{"compound": "PtV2S4Se2", "space_group": "C2/m", "method": "BEEF-vdW", "formation energy [eV/atom]": -0.63}